crystal, symmetry, system, method, remark, result
KNdS₂, R-3m, Ndᵢ defect, r²SCAN+rVV10 with HSE06 band edges, further charges may be stable, number of unpaired electrons outside 4f shells in charge state +3 0.00; number of unpaired electrons outside 4f shells in charge state +2 1
La₃RhO₆, R-3, -, DFT-r2SCAN, -, closest Rh–O contact distance 2.09 angstrom; closest La–O contact distance 2.37 angstrom
ordered MgTe₀.₇₅S₀.₂₅, Pmn2₁, V_S defect, r²SCAN+rVV10 with HSE06 band edges, further charges may be stable, unpaired-electron count n_unp at a net charge of +2 0.00; unpaired-electron count n_unp at a net charge of 0 0.00; unpaired-electron count n_unp at a net charge of -1 1
Sr₄MoO₆, C2/c, "(11-1) surface plane, top layer Sr₂O₂, then Sr", r²SCAN+U, -, change in distance of the outermost O atoms from the slab midplane on relaxation -0.10 angstrom; change in distance of the outermost Sr atoms from the slab midplane on relaxation -0.27 angstrom
PdTe2, P-3m1, "neutral Pd vacancy, Pd-rich", r²SCAN+rVV10, -, formation energy 1.93 eV
SrVN₂, P2₁/c, "(001) surface plane, top layer Sr, then N, from the bulk band edges", DFT-HSE06, -, ionization potential (IP) 2.83 eV
YV0.125Al0.875O3, Pnma, random alloy, r²SCAN+U, -, ΔH_mix 5.7 meV atom⁻¹; interaction parameter Ω 0.262 eV per shared site; net spin magnetic moment per atom 0.05 μB/atom; density 5.37 g cm⁻³; excess volume relative to Vegard's law 0.2 %
Ag₂CdSnS₄, Pc, In_Cd defect, DFT-HSE06, -, (+/0) defect level above the top of the valence band 1.56 eV; donor ionization energy (+/0) 0.02 eV
Sr2ZnP2, Ibam, "P on Zn's site, in the growth that favours it most", r²SCAN+rVV10 with HSE06 band edges, further charges may be stable, charge-state +3 formation energy (EF at the VB maximum) 0.72 eV; charge-state +2 formation energy (EF at the VB maximum) 1.03 eV; charge-state +1 formation energy (EF at the VB maximum) 1.26 eV; charge-state 0 formation energy (EF at the VB maximum) 2.00 eV; charge-state -1 formation energy (EF at the VB maximum) 2.85 eV
ordered Ga₁.₅Al₀.₅O₃, R-3, "F_O defect, site 18f at 0.01 0.7 0.12", DFT-HSE06, -, (+/0) defect level above the top of the valence band 5.27 eV; donor ionization energy (+/0) 0.02 eV
Np, Pnma, "(010) surface, ending in Np over Np", DFT-r2SCAN, -, change in distance of the outermost Np atoms from the slab midplane on relaxation -0.04 angstrom
Ti5B6, Cmmm, "(021) surface, ending in half a plane of Ti over Ti, Ti and B", DFT-r2SCAN, -, work function Φ 3.16 eV